HSE gives Be3Mn3Se4Te2 (P3m1) (remark: not the ground state; doubtful) a calculated electronic band gap of 0.68 eV.
GW (G0W0@HSE06) predicts that Al6 As5 Sb1 (P-4m2, no. 115) has a calculated smallest direct gap of 1.927 eV.
GGA-PBEsol predicts that Al1 Ga3 N3 Sb1 (R3m, no. 160) has a lowest optical phonon frequency at Γ (imaginary shown as negative) of 104.3 cm^-1.
PET-MAD-S 1.6+D3(BJ) (machine-learned potential) predicts that Sn3HfO8 (P-4m2) (at 2.5 GPa) has a cell volume per atom of 13.5 A^3/atom.